Computed values

At the optB88-vdW level, intermetallic MgV2Rh3 (P4/mmm, #123) shows a formation enthalpy of -0.42 eV/atom.
At the HSE06 level, InAl3AsBi3 (R3m, #160) (remark: doubtful: it includes the strain energy of another functional's geometry) shows a formation enthalpy of -0.11 eV/atom.
According to LDA+SOC, Sc2SbTe (P4/mmm, #123) (remark: doubtful: it includes the strain energy of another functional's geometry) has a formation enthalpy of -1.11 eV/atom.
According to r2SCAN+D3(BJ), GaAlSeS (P3m1) has a formation enthalpy of -0.86 eV/atom.
According to r2SCAN, Ag2AlBS4 (I-4, #82) has a formation enthalpy of -0.64 eV/atom.
According to PBEsol, Pt4Au (C2/m) has a formation enthalpy of 0.03 eV/atom.
According to PET-OMat-S (machine-learned potential), Cs2RhClBr5 (I4mm, #107) has a formation enthalpy of -1.21 eV/atom.
At the r2SCAN+D3(BJ)+SOC level, Ca3PIBr2 (P4/mmm, #123) shows a formation enthalpy of -2.04 eV/atom.